Computed values

| Compound | System | Functional | Remark | E_onset (O K-edge, σ = 0.25 Mb) [eV] | Spectral centroid Ec of the oxygen K-edge absorption in the range 528 to 548 eV [eV] | Location of the 1st of 3 maxima in the O K-edge absorption cross-section [eV] | O K-edge photoabsorption peak location (no. 2 of 3) [eV] | O K-edge photoabsorption peak location (no. 3 of 3) [eV] |
|---|---|---|---|---|---|---|---|---|
| amorphous InGaZnO4 of low density (5.24 g/cm³) | O atom (neighbours Zn at 1.84 Å (which has 3 O), Ga at 1.86 Å (4 O), Zn at 1.90 Å (4 O); 3.05 Å from the defect) at an O vacancy (charge +2; the missing O was bonded to 2 Ga and 1 Zn; nearest metals Zn at 2.8 Å, Ga at 3.0 Å, Ga at 3.1 Å, Ga at 3.1 Å and Zn at 3.1 Å), 1 eV broadening, energy scale calibrated to ZnO's measured peak | LAK with a full core hole on r2SCAN geometries | such values missed their lab check; a learned potential made the glass; includes a lasting rearrangement of the glass | 531.93 | 538.52 | 535.0 | 537.0 | 543.7 |